{"compound": "bare β-Mo2N(001)", "system": "etch step *NH2 + *NH → *N + NH3(g) (NH3 forming from NH2 and a neighbouring NH; once the site has reacted with 3 HCl), 1.44 nm² cell", "method": "r2SCAN+rVV10", "remark": "r2SCAN+rVV10's magnetism here may be an artefact; the surface is metastable, as it has a lower form", "Bader charge of the reacting H atom in the activated complex [e]": 0.49}
{"compound": "wurtzite ZnO(101̄0) with a hydroxylated surface: terminal OH 3.0 nm⁻², bridging OH 3.0 nm⁻², H₂O 3.0 nm⁻²", "system": "reaction O-H* + SiH(NMe2)3 → O-SiH(NMe2)2* + HNMe2 (first ligand exchange), 1.34 nm² cell", "method": "r2SCAN+rVV10", "net charge of the reacting H atom from Bader analysis of the transition state [e]": 0.56, "net charge of the reacting Si atom from Bader analysis of the transition state [e]": 3.13, "net charge of the reacting N atom from Bader analysis of the transition state [e]": -1.37}
{"compound": "monoclinic HfO₂(001) hydroxylated to 7.6 bridging OH/nm²", "system": "reaction O-H* + O-SiH(NMe2)2* → (O)2SiH(NMe2)* + HNMe2 (later ligand exchange; following O-H* + SiH(NMe2)3 → O-SiH(NMe2)2* + HNMe2; the grafted Si is bonded to one O of the surface), 1.06 nm² cell", "method": "r2SCAN+rVV10", "remark": "charges from the smooth valence density", "atoms-in-molecules (Bader) charge on the reacting hydrogen in the activated complex [e]": 0.63, "atoms-in-molecules (Bader) charge on the reacting silicon in the activated complex [e]": 2.99, "atoms-in-molecules (Bader) charge on the reacting nitrogen in the activated complex [e]": -1.52}